Calculations on an interstitial He atom in cubic Ta (Im-3m) (ground-state configuration, He adjacent to 4 Ta) with r²SCAN yield a d_min(He-Ta) of 2.02 angstrom and a distance from He to the nearest ideal Ta lattice site of 1.85 angstrom.